We ran DFT-HSE06 on O hopping along Si⁰-Si²⁺-O at a Si(111)/SiO2 interface, model D (entry 21: Si-Si 2.40 Å, Si-O-Si 129°) at -1.5% strain and found that its Em is 6.41 eV.
We ran HSE06 (VASP, on a learned potential's structure) on the Si⁴⁺–O–Si⁴⁺ diffusion path of antimony across site 1 (Si–O–Si = 119°) in a-SiO2 structure A and found that its Em is 0.19 eV.
When the C hop NH (O site) → Si⁴⁺ → NH (O site) at SiO2/Si(001) (model A, around site 4, Si-O-Si = 126° and 162°, ε = -3.0%) is calculated with HSE06 (VASP, on a learned potential's structure), the Em is 2.94 eV.
When B migration along Si²⁺-O-Si⁴⁺ at the Si(001)/SiO2 interface in charge state +1 (model B, across site 20, Si-O-Si angle 149°) is calculated with DFT-HSE06, the Em is 0.86 eV.